formula; system; method; remark; result
InF(OH)⁺ formation from gas-phase InF2(OH) (e⁻ + InF2(OH) → InF(OH)⁺ + F + 2e⁻); -; ωB97M-V//ωB97X-D3(BJ); not checked against measurements; thermochemical threshold energy at 0 K 12.78 eV
polar orthorhombic (Pca21) HfO2 with Sm on 12.5% of the cation sites and compensating vacancies on 3.12% of the O sites; stress-free, one quasi-random Hf28Sm4O62 cell; r2SCAN+rVV10; not checked against measurements; "Hill bulk modulus 205 GPa; Hill shear modulus 90 GPa"
amorphous indium gallium zinc oxide with an atomic ratio of In:Ga:Zn = 3:2:1; "O atom (bonded to 1 In, 1 Ga and 1 Zn; 2.84 Å from the defect) at an O vacancy holding two H (charge 0; as two H on metals; the missing O was bonded to 2 In and 1 Zn; nearest metals In at 2.0 Å, Zn at 2.3 Å, In at 2.4 Å, Ga at 2.8 Å and Ga at 3.4 Å)"; LAK on r2SCAN geometries; "such values missed their lab check; a learned potential made the glass"; quadrupole coupling C_Q of ¹⁷O 4.02 MHz
fluorinated β-phase Ga2O3(010) with 11.6 F per square nanometre; reaction Ga* + 3 F* + 3 Si(CH3)3(OCH3)(g) → Ga vacancy + Ga(OCH3)3(g) + 3 SiF(CH3)3(g) at a top Ga atom (originally bonded to 3 F and 2 O), A = 1.37 nm² per surface cell; ωB97M-V//r2SCAN+rVV10; "r2SCAN+rVV10 missed its lab check on which materials etch; the surface is metastable, as it has a lower form"; overall reaction energy per atom removed 4.15 eV
a-InGaZnO4 at a low density of 5.24 g/cm³; "O atom (neighbours Ga at 1.91 Å (which has 4 O), Zn at 1.97 Å (4 O), Zn at 2.04 Å (4 O), In at 2.32 Å (4 O); 3.29 Å from the defect) at an O vacancy holding one H (charge 0; as H on metal; the missing O was bonded to 1 In, 1 Ga and 1 Zn; nearest metals Zn at 2.1 Å, Ga at 2.2 Å, In at 2.3 Å, Zn at 2.8 Å and In at 3.0 Å)"; r2SCAN; "a learned potential made the glass; this form is never the stable one in HSE06"; "net s spin on the atom (in its PAW sphere) 0.012 electrons; net p spin on the atom (in its PAW sphere) 0.061 electrons"
Ru(EtCp)2 adsorbed on Al-terminated RuAl(100); -; detailed balance with unit sticking on r2SCAN+rVV10//rev-vdW-DF2; the same calculation in rev-vdW-DF2 missed its lab check on binding energies; "log10 of the desorption rate constant in s⁻¹ (200 °C) 9.7; log10 of the desorption rate constant in s⁻¹ (300 °C) 11.0; log10 of the desorption rate constant in s⁻¹ (400 °C) 11.8"
Cu on Ni's site in amorphous Ni50Zr50; mean over sites; RPBE on r2SCAN geometries; "not checked against measurements; a learned potential made the glass; only 2 sites gave a value"; substitution energy (against bulk Cu and bulk Ni) 0.69 eV
amorphous indium gallium zinc oxide with an atomic ratio of In:Ga:Zn = 2:2:1; O atom (bonded to 2 In and 1 Ga at 1.90 to 2.14 Å), melt-quench model no. 8, without defects; HSE06 on r2SCAN geometries; "such values missed their lab check; a learned potential made the glass"; quadrupole coupling C_Q of ¹⁷O 6.43 MHz
amorphous oxide of In and Ga in the atomic ratio 2:1; O atom (bonded to 2 In and 1 Ga at 1.86 to 2.13 Å) (the lower in coupling of 2 such), melt-quench model no. 1, without defects; LAK on r2SCAN geometries; "such values missed their lab check; a learned potential made the glass"; quadrupole coupling C_Q of ¹⁷O 4.27 MHz
wurtzite CoO(0001) with 5.7 bridging OH per nm² (a model of cobalt's native oxide); reaction Hf(OiPr)4 → Hf(OiPr)3* + OiPr* (Hf(OiPr)4 = tetraisopropoxohafnium), 1.40 nm² cell; r2SCAN+rVV10; not checked against measurements; reaction energy (from the separated reactants to the adsorbed products) -2.51 eV
SiCl3N(CH3)2 dissociation into N(CH3)2 and SiCl3 on the Si-terminated (011) surface of MnP-type RhSi (lattice axes b < a < c); -; rev-vdW-DF2; "this method missed its lab check; further bonds break past the saddle"; "activation barrier from the adsorbed reactant 0.46 eV; energy of the transition state relative to the gas-phase reactant -0.55 eV"
cubic In2O3; substitutional Zn on the In site, charge 0, spin 1/2, on the In site with 6 O at a mean 2.19 Å, about C2 symmetry, nucleus: In with 6 O at 2.12 to 2.24 Å, 2.24 Å from the atom with the most spin, mean of 2 alike; DD-PBE0 on HSE06 geometries; "a lower, rearranged state exists; the isotropic part lacks core polarization"; "isotropic ¹¹⁵In hyperfine coupling a -64.0 MHz; axial ¹¹⁵In hyperfine coupling b (A∥ = a + 2b) -0.90 MHz"